Calculated properties

Task: estimate the rev-vdW-DF2 result for gaseous Re2(CO)10 (from the crystal with space group C2/c, 2 formula units per primitive cell).
Answer: dipole moment 0.00 D, lowest harmonic wavenumber 39 cm-1, mean Re-C bond length 1.987 Å and mean Re-Re bond length 3.084 Å

Task: estimate the r²SCAN+SOC result for Li (Fm-3m) (remark: not checked against measurements).
Answer: product ρλ of resistivity and mean free path (constant mean free path) 9.64 ×10⁻¹⁶ Ω m²

Task: estimate the DFT-r2SCAN result for the Σ11 (77-1)/(-5-57)[1-10] asymmetric tilt grain boundary in rock-salt MgO (remark: not checked against measurements).
Answer: grain boundary energy 2.466 J/m² and excess volume per area 0.55 Å

Task: estimate the one-shot HSE06 on r²SCAN+rVV10 orbitals and geometries result for a substrate-free HfO2 film 3 cation layers thick, cut parallel to the (-111) plane of the monoclinic P21/c crystal (with 4 × (O replaced by 2 F) on each face per 44 Å² cell) (remark: not checked against measurements; the k-mesh can miss a band edge).
Answer: electron affinity (from the bulk band edge, mean of both faces) 4.85 eV

Q: What does ωB97X-D3(BJ) give for gaseous In(OH) (name: hydroxoindium)?
A: The zero-point energy is 0.304 eV.

Q: What does HSE06 on r²SCAN+rVV10 geometries give for Ca-doped monoclinic Hf0.5Zr0.5O2 (P21/c) with Ca on 3.12% of cation sites and charge-compensating vacancies on 1.56% of O sites (clamped to the polar phase's (111) plane at -1% biaxial strain, in its own lowest orientation, one quasi-random Zr16Hf15CaO63 cell) (remark: not checked against measurements; the monoclinic phase is strongly distorted)?
A: The highest filled level relative to the polar Pca21 film's (aligned at the anions) is -0.05 eV and the lowest empty level relative to the polar Pca21 film's (aligned at the anions) is 0.21 eV.

Task: estimate the RPBE ΔSCF on r²SCAN+rVV10 geometries result for a Si atom (bonded to N and 3 C; one of 2 alike) of intact adsorbed SiMe3(NHSiMe3) on bare Ru(0001) (coverage 0.99 per nm²) (remark: its lab check passed, but had no case like this; at best metastable, as a reacted form is lower).
Answer: core-level Si 2p3/2 binding energy (from the Fermi level, calibrated to one measured line) 100.52 eV

Q: What does r²SCAN+rVV10 on rev-vdW-DF2 geometries give for an ordered monolayer of the carboxylic acid C9H18O2 (R-COOH → RCOO* + ½ H2, R = octyl) on bare Au(111) substrate (4.58 molecules per nm², 1 per cell) (remark: this kind of calculation missed its lab check; such changes were mostly too negative; without the herringbone reconstruction)?
A: The change in work function on coating is -0.75 eV.

Task: estimate the rev-vdW-DF2//r²SCAN+rVV10 result for the reaction O-[C5H13O2Si]* + Ru(EtCp)2 → O-Ru(EtCp)* + [C5H13O2Si]EtCp (Ru(EtCp)2 = bis(ethylcyclopentadienyl)ruthenium) at a full inhibitor layer of trimethoxy(propyl)silane (bound by Si(nPr)(OMe)3 + H* → SiC5H13O2* + CH4O; 1.6 per nm²) on amorphous Ta2O5 with 4.7 OH per nm² (1.27 nm² cell) (remark: not checked against measurements; one patch of a glass that a learned potential made; the slab has a lower form).
Answer: reaction energy (from the separated reactants to the separated products) 4.05 eV

Q: What does HSE06 on r²SCAN+rVV10 geometries give for tetragonal (P42/nmc) Hf0.5Zr0.5O2:Y with Y at a cation-site fraction of 6.25% and compensating V_O at an O-site fraction of 1.56% (clamped to the polar phase's (001) plane at -3% biaxial strain, in its own lowest orientation, one quasi-random Hf15Zr15Y2O63 cell) (remark: not checked against measurements)?
A: The calculated band gap (counting any defect levels) is 5.67 eV.

Q: What does ωB97M-V/C-PCM//B3LYP-D4 give for the silicon nitride wet-etch step in which aqueous H3O⁺ breaks the Si-N bond of the model cluster SiF3-NHSiH3 by acid hydrolysis (3 further explicit waters, etchant at 1 mol/L, associative path) (remark: this method missed its lab check; the change with temperature is unreliable; probably too high, as the hydronium must stay beside the bond; ωB97M-V's Si-N barriers are far below those from measured etch rates)?
A: The log10 of the Eyring rate per bond in s⁻¹ (80 °C, 1 mol/L of etchant) is 0.5 and the log10 of the Eyring rate per bond in s⁻¹ (160 °C, 1 mol/L of etchant) is 0.9.

Task: estimate the r²SCAN+rVV10//rev-vdW-DF2 result for Zr3O (R-3c) (remark: not checked against measurements).
Answer: formation energy -1.57 eV/atom

Q: What does scalar-relativistic r²SCAN give for an isolated neutral S–Te atom pair (lowest electronic state found)?
A: The highest occupied orbital energy (0.7 Å apart) is -3.62 eV, the highest occupied orbital energy (0.8 Å apart) is -3.63 eV, the highest occupied orbital energy (0.9 Å apart) is -3.65 eV, the highest occupied orbital energy (1 Å apart) is -3.72 eV, the highest occupied orbital energy (1.1 Å apart) is -3.80 eV and the highest occupied orbital energy (1.2 Å apart) is -3.89 eV.

Q: What does transition-state theory on r²SCAN+rVV10 give for the reaction [C5H14NSi]* + Hf(NMe2)4 → NMe2* + [C5H14NSi]Hf(NMe2)3* (Hf(NMe2)4 = tetrakis(dimethylamido)hafnium) at a full inhibitor layer of (dimethylamino)trimethylsilane (bound by SiMe3(NMe2) → SiC5H14N* + ½ H2; 2.0 per nm²) on clean tungsten (110) surface (1.48 nm² cell, gas at 10 Pa) (remark: not checked against measurements; the product can fall back, so it assumes a further step that takes 1 s; with estimated vibrations)?
A: The log10 of the net rate per site in s⁻¹, ignoring competing reactions (150 °C) is -26.1, the log10 of the net rate per site in s⁻¹, ignoring competing reactions (250 °C) is -22.5 and the log10 of the net rate per site in s⁻¹, ignoring competing reactions (350 °C) is -21.0.

Q: What does DFT-r2SCAN give for an O atom (bonded to 2 Ga and 1 Zn at 1.82 to 1.95 Å) in amorphous In-Ga-Zn oxide (In:Ga:Zn = 1:3:6) (defect-free, quenched sample 4) (remark: such values missed their lab check; a learned potential made the glass)?
A: The quadrupole coupling C_Q of ¹⁷O is 5.65 MHz and the field-gradient asymmetry η is 0.08.

Q: What does HSE06-D3(BJ)//r²SCAN+rVV10 give for the reaction SiH2Cl2(g) → SiHCl2* + H* (dissociative adsorption) at neighbouring atoms of two dimers in one row (bare Si and bare Si) on clean Si(001) 2×1 (2.36 nm² cell) (remark: not checked against measurements; the path was followed in a higher electronic state)?
A: The reaction energy (from the separated reactants to the product) is -2.33 eV.

Q: What does DFT-PBEsol give for an SnS-type monolayer of SnTe (at -2% strain along the armchair axis with the other axis held, relaxed from a polar start) (remark: not checked against measurements; it has no polar well)?
A: The lattice constant along the armchair axis is 4.384 Å, the lattice constant along the zigzag axis is 4.473 Å, the thickness between its outer atomic planes is 3.18 Å, the polar displacement of the metals along the armchair axis is -0.001 Å, the 2D stress along the armchair axis (positive if tensile) is -1.03 N/m and the 2D stress along the zigzag axis (positive if tensile) is -0.58 N/m.

Task: estimate the HSE06 ΔSCF on r²SCAN+rVV10 geometries result for an O atom (in C8H11O2Si; bonded to C and Si; accepting an H bond from O; one of 2 alike) of the adsorbed product of the step O-H* + SiPh(OMe)3 → O-SiPh(OMe)2* + MeOH on hydroxylated α-Al2O3(0001) slab carrying 15.3 bridging OH groups per square nanometer of surface (coverage 0.73 per nm²) (remark: its lab check passed, but had no case like this; the product may have lower forms).
Answer: core-level O 1s binding energy (from the vacuum level of the adsorbate-free surface, calibrated to one measured line) 536.89 eV and core-level O 1s binding-energy shift (relative to the substrate's own line) 2.73 eV

Q: What does CCSD(T)//ωB97X-D3(BJ) give for the GaCl2⁺ + OH⁻ channel in the electron-impact ion-pair dissociation of gas-phase GaCl2(OH) (remark: not checked against measurements)?
A: The thermochemical threshold energy at 0 K is 10.69 eV.

Q: What does r²SCAN+SOC give for NiAs-type NiBi (P63/mmc) (remark: not checked against measurements)?
A: The electron-phonon coupling constant λ is 0.384, the transport electron-phonon coupling constant λ_tr (along a) is 0.380, the transport electron-phonon coupling constant λ_tr (along c) is 0.411 and the logarithmic average phonon energy ω_log is 11.5 meV.

Q: What does DD-r²SCAN give for substitutional Zn on the La site (ZnLa) in A-type lanthanum oxide (net spin 1 μB at charge 0 and 0 μB at charge -1) (remark: the same atoms are lower as another defect; the host also self-traps holes; such values missed their lab check)?
A: The vertical emission energy if radiative (hole capture at charge -1) is 0.25 eV and the vertical photoionization energy (hole release from charge 0) is 2.50 eV.

Task: estimate the r²SCAN+rVV10 result for a van der Waals heterostructure of monolayer InSe on polar monolayer Ga2Te3 (α-In2Se3 structure) (1×1 on 1×1 cells, the polar layer strained to fit, the polar layer's dipole towards InSe, which lies on its fourfold side) (remark: not checked against measurements; rough, as the gap is nearly or fully closed).
Answer: calculated band gap 0.12 eV

Q: What does harmonic transition-state theory on RPBE//rev-vdW-DF2 give for the reaction Mo(N(CH3)2)2(NH2)* → Mo(HN(CH3)2)(N(CH3)2)(NH)* on Mo/N-terminated β-Mo2N(001)?
A: The log10 of the forward rate constant in s⁻¹ (200 °C) is 2.2, the log10 of the forward rate constant in s⁻¹ (300 °C) is 4.0, the log10 of the forward rate constant in s⁻¹ (400 °C) is 5.3 and the log10 of the backward rate constant in s⁻¹ (300 °C) is 6.9.

Q: What does rev-vdW-DF2 give for the reaction AlClI3* → AlClI2* + I* on Al-terminated Al3Ta(110) (remark: this method missed its lab check; a bond is so stretched that an adsorbate may be little more than its pieces)?
A: The activation barrier from the adsorbed reactant is 0.03 eV.